{"formula": "amorphous indium gallium zinc oxide with an atomic ratio of In:Ga:Zn = 4:1:1", "case": "Ga atom (bonded to 4 O; 3.84 Å from the defect) at interstitial H (charge -1; as H on metal; nearest metals Zn at 1.8 Å, In at 1.8 Å, Zn at 3.2 Å, Ga at 3.4 Å and Ga at 3.7 Å)", "xc": "HSE06 on r²SCAN geometries", "remark": "such values missed their lab check; a learned potential made the glass; usually not the lowest form at this charge; includes a lasting rearrangement of the glass", "⁷¹Ga quadrupolar coupling constant C_Q [MHz]": 16.3}
{"formula": "splitting of surface-bound SiH3SiH into surface-bound SiH3 and SiH on the Si-terminated (210) face of HfSi (b shortest, a longest)", "xc": "harmonic transition-state theory on rev-vdW-DF2", "remark": "this method missed its lab check on barriers", "log₁₀(k_−1/s⁻¹), reverse step, per site with θ = 1 for each reacting adsorbate, T = 300 °C": 8.4}
{"formula": "dimolybdenum carbide", "sg": "Pbcn, orthorhombic", "case": "N interstitial defect, energetically most favorable site, N from gaseous N2 dislodges C and takes its place, 6 Mo and 1 C around N, host C moved off regular sites", "xc": "DFT (r2SCAN)", "remark": "not checked against measurements; the lowest interstitial has a host atom off its site, which may take a high barrier to reach; in the undisturbed crystal it would dissolve less, bind to vacancies more strongly and perhaps move faster", "heat of solution without zero-point correction [eV]": 0.63, "solution energy E_sol including zero-point energy [eV]": 0.65}
{"formula": "amorphous Ga-Zn oxide (Ga:Zn = 5:1)", "case": "Ga atom (bonded to 4 O at 1.83 to 1.93 Å), defect-free, quenched sample 8", "xc": "DFT (r2SCAN)", "remark": "such values missed their lab check; a learned potential made the glass; the sign means little, as η is near 1", "⁷¹Ga quadrupolar coupling constant C_Q [MHz]": 18.5, "asymmetry parameter η of the electric field gradient tensor": 0.95}
{"formula": "selenium substituting for sulfur in a free-standing black-phosphorus-like puckered SnS monolayer", "xc": "hybrid DFT (HSE06)", "remark": "a lower bound, as the guest's own compounds aren't counted; not checked against measurements", "neutral-state formation energy at Sn-rich chemical potentials, with solid selenium as the Se source [eV]": -0.76, "neutral-state formation energy at S-rich chemical potentials, with solid selenium as the Se source [eV]": 0.06}
{"formula": "initially bare Al(110), then modified (added Cl: 1.1 per nm²)", "case": "recoil ejection of Cl from the surface, kick along the outward normal to the Cl atom, which has 1 Cl-Al bond to the surface and is outermost, 0.90 nm² cell at 0 K, one trajectory after a recoil of 4.867 eV", "xc": "r²SCAN molecular dynamics", "remark": "the fragment may still share charge with the slab where its flight was stopped", "normal component of the Cl kinetic energy after 10.24 fs [eV]": 4.10, "normal component of the Cl kinetic energy after 22.39 fs [eV]": 3.04, "normal component of the Cl kinetic energy after 36.6 fs [eV]": 2.19, "normal component of the Cl kinetic energy after 50.4 fs [eV]": 1.66, "normal component of the Cl kinetic energy after 69.62 fs [eV]": 1.21, "normal component of the Cl kinetic energy after 91.81 fs [eV]": 0.95}
{"formula": "alpha-quartz silica", "sg": "P3221, trigonal", "case": "complex of Hf replacing Si and a F interstitial defect, total magnetic moment 1 μB for q = 0 and 0 μB for q = -1, metastable configuration at q = 0", "xc": "HISS", "remark": "this method missed its lab check", "(0/-1) charge transition level above the VBM [eV]": 2.35, "(0/-1) charge transition level below the CBM [eV]": 6.62}
{"formula": "amorphous Ta2O5 with 4.7 OH per nm²", "case": "N atom (in C9H17N2Zr; bonded to 2 C and Zr; one of 2 alike) of the adsorbed product of the step O-H* + ZrCp(NMe2)3 → O-Zr(C5H5)(NMe2)2* + HNMe2, coverage 0.79 per nm²", "xc": "r²SCAN+rVV10", "remark": "one small patch, and a learned potential made the glass; the surface is metastable, as it has a lower form; the product may have lower forms", "minimum bond distance r_min(N–C) [Å]": 1.44, "d_max(N–C) [Å]": 1.45, "N–Zr bond length [Å]": 2.05, "height above the topmost non-hydrogen atom of the adsorbate-free surface [Å]": 2.9}
{"formula": "monoclinic HfO2", "sg": "P21/c", "case": "Al on Hf's site next to Ta on Hf's site, charge +1, spin 1/2, about C1 symmetry, nucleus: Ta with 7 O at 1.95 to 2.24 Å, part of the defect, 4.04 Å from the atom with the most spin", "xc": "PBEsol on HSE06 geometries", "remark": "a lower, rearranged state exists", "net spin within the atom's Voronoi cell [electrons]": -0.001}
{"formula": "individual In atom on the (100) surface of Cu", "xc": "transition-state theory on PBEsol with r²SCAN+rVV10's prefactor", "remark": "the same calculation in r2SCAN+rVV10 missed its lab check on barriers", "adatom hop rate per path along the easy diffusion direction at 25 °C [s⁻¹]": 4.1e+07, "adatom hop rate per path along the easy diffusion direction at 100 °C [s⁻¹]": 3.7e+08, "adatom hop rate per path along the easy diffusion direction at 250 °C [s⁻¹]": 4.4e+09, "adatom hop rate per path along the easy diffusion direction at 400 °C [s⁻¹]": 1.8e+10}
{"formula": "HZO", "sg": "Pc, monoclinic", "case": "Sc replacing Hf, polar orthorhombic phase, Hf and Zr in alternate (001) planes, charge +1, spin 1, about C1 symmetry, nucleus: Zr with 7 O at 2.10 to 2.24 Å, 2.16 Å from the atom with the most spin", "xc": "r²SCAN on HSE06 geometries", "remark": "a lower, rearranged state exists", "quadrupole interaction constant eQV_zz/h for zirconium-91 [MHz]": 14.9, "net spin within the atom's Voronoi cell [electrons]": -0.015}
{"formula": "α-Al2O3", "sg": "R-3c", "case": "La on Al's site next to Si on Al's site, charge -1, C1 symmetry, atom: the defect's Si, with 3 O as neighbours", "xc": "HSE06 at r²SCAN's lattice", "Einstein wavenumber ν̃_E in the stiffest direction with the remaining atoms held fixed [cm^-1]": 603}
{"formula": "amorphous In-Ga-Zn oxide (In:Ga:Zn = 1:4:1)", "case": "In atom (neighbours O at 2.04, 2.15, 2.17, 2.19, 2.22 and 2.35 Å; nearest metal Ga at 2.99 Å), defect-free, quenched sample 6", "xc": "r²SCAN ΔSCF", "remark": "not checked against measurements; a learned potential made the glass", "In 3d core-level binding energy shift relative to the In average in the defect-free film [eV]": -0.36}
{"formula": "GaN(0001), with three Cl for every four top Ga atoms", "case": "reaction Ga(OCH3)* + Cl* + CH3OH(g) → Ga(OCH3)2* + HCl(g) at a top Ga atom (originally bonded to 3 N and 2 Cl), 1.05 nm² cell", "xc": "ωB97M-V//r²SCAN+rVV10", "remark": "not checked against measurements; a state may be metastable; the polar slab has an unscreened field", "ΔE_rxn for the ligand-uptake step [eV]": 0.22}
{"formula": "OH⁻-induced splitting of SiH2(GeH3)-GeH3 (SiGe model cluster) at its Si–Ge bond under aqueous conditions", "case": "1 M etchant, 2 more waters treated explicitly, associative channel", "xc": "PBE0-D3(BJ)/SMD//B3LYP-D4", "remark": "this method missed its lab check", "G(product complex) − G(separated reactants) at 25 °C [kJ/mol]": -47.5}
{"formula": "4H-silicon carbide", "case": "complex of P replacing C and Ti replacing Si, 4H polytype, charge 0, spin 1/2, on the quasi-cubic site of C and the quasi-cubic site of Si, about Cs symmetry, nucleus: Si with 4 C at 1.84 to 1.94 Å, 2.69 Å from the atom with the most spin, mean of 2 alike", "xc": "PBEsol on HSE06 geometries", "remark": "not fully relaxed", "net spin within the atom's Voronoi cell [electrons]": 0.029}
{"formula": "rutile (titanium dioxide)", "case": "Hg replacing Ti, total magnetization (μB): 1 for q = -1, 0 for q = -2", "xc": "DD-r²SCAN + one-dimensional multiphonon theory with HSE06 coupling", "remark": "one charge is never the lowest (negative U); depends on the cell's size; the host also self-traps holes; other routes probably dominate; such values missed their lab check badly, and real capture can be far faster", "direct non-radiative multiphonon capture cross-section for holes at room temperature, defect initially in charge state -2 [cm²]": 1.5e-17}
{"formula": "gaseous RhF(NH2)", "case": "name: amidofluororhodium", "xc": "binary-encounter-Bethe (BEB) theory on G0W0 levels//ωB97X-D3(BJ)", "remark": "not checked against measurements; a ground state's spin is unsure", "Maxwellian-averaged ionization rate coefficient at an electron temperature of 2 eV [m³/s]": 3e-16, "Maxwellian-averaged ionization rate coefficient at an electron temperature of 3 eV [m³/s]": 2.3e-15, "Maxwellian-averaged ionization rate coefficient at an electron temperature of 5 eV [m³/s]": 1.4e-14, "Maxwellian-averaged ionization rate coefficient at an electron temperature of 10 eV [m³/s]": 7e-14}
{"formula": "an extra Ni atom in borophosphosilicate glass with three B and two P to 14 Si", "case": "Fermi level at mid-gap", "xc": "PBEsol on r²SCAN geometries", "remark": "not checked against measurements; the glass is a bond-switching model", "ground-state charge state [e]": 1}
{"formula": "Al(C2H5)(acac) adsorbed on Al-terminated Ni2Al3(10-11)", "case": "acac: acetylacetonate", "xc": "rev-vdW-DF2", "minimum Al-Al bond length between adsorbate and surface [Å]": 2.74, "closest C(ads)–Al(surf) contact [Å]": 2.14, "closest O(ads)–Al(surf) contact [Å]": 1.87, "Al–C bond length in the adsorbate [Å]": 1.97, "longest C-C bond length in the adsorbate [Å]": 1.54, "largest Al-O bond length inside the adsorbate [Å]": 1.92}
{"formula": "amorphous ternary oxide containing gallium and zinc in a mole ratio of 1 to 2", "case": "O atom (bonded to 1 Ga and 3 Zn; 1.97 Å from the defect) at an O vacancy (charge +2; the missing O was bonded to 1 Ga and 3 Zn; nearest metals Ga at 2.1 Å, Zn at 2.3 Å, Zn at 2.4 Å, Zn at 2.5 Å and Zn at 3.2 Å)", "xc": "DFT (r2SCAN)", "remark": "not checked against measurements; a learned potential made the glass; without the cell's charged background, about 0.2 eV higher per unit of positive charge; with the core hole its sign may differ", "ΔEB(O 1s, initial state) with respect to the pristine-film O average [eV]": 0.84, "ΔEB(O 1s, initial state) with respect to the same site in the defect-free cell [eV]": 1.04}
{"formula": "clean Ge(100)-p(2×2) surface with asymmetric dimers", "case": "C atom (bonded to H, 2 C and Zr; one of 5 alike) of intact adsorbed ZrCp(NMe2)3, surface coverage 0.78 nm⁻²", "xc": "PBEsol ΔSCF on r²SCAN+rVV10 geometries", "remark": "its lab check passed, but had no case like this; less sure, as electrons probably drifted into a level that the hole pulls down", "C 1s BE (vs. E_vac of the adsorbate-free surface, one-point calibration to experiment) [eV]": 290.80}
{"formula": "(10-10) surface of AlN with one NH2 group bound to each outermost aluminum atom and one hydrogen atom to each outermost nitrogen atom", "case": "N atom (in C9H17N2Zr; bonded to 2 C and Zr; accepting an H bond from N; one of 2 alike) of the adsorbed product of the step N-H* + ZrCp(NMe2)3 → N-Zr(C5H5)(NMe2)2* + HNMe2, surface coverage 1.08 nm⁻²", "xc": "PBEsol ΔSCF on r²SCAN+rVV10 geometries", "remark": "its lab check passed, but had no case like this; the product may have lower forms", "N 1s BE (vs. E_vac of the adsorbate-free surface, one-point calibration to experiment) [eV]": 401.42, "ΔEB(N 1s) relative to the substrate line [eV]": 0.48}
{"formula": "molybdenum phosphide", "sg": "P-6m2, hexagonal", "case": "Ga diffusion by exchange with a vacancy, occupying the P lattice site, associated with a missing P atom", "xc": "RPBE on r²SCAN geometries", "remark": "the same calculation in r2SCAN missed its lab check", "Q at fixed vacancy concentration [eV]": 1.81}